Simulation summary

compound	symmetry	theory	remark	formation energy referenced to the Pm-3 phases of V₆RhNi and Ta₆RhNi [meV atom⁻¹]
rhombohedral Ta₃V₃RhNi	#146	AM05	doubtful: it includes the strain energy of another functional's geometry	19.84